rSCAN run on HfZr2W3N6 in P3 (remark: doubtful: it includes the strain energy of another functional's geometry) finished: alloy formation enthalpy from the P-6 parent compounds HfWN2 and ZrWN2 = -0.630 meV atom⁻¹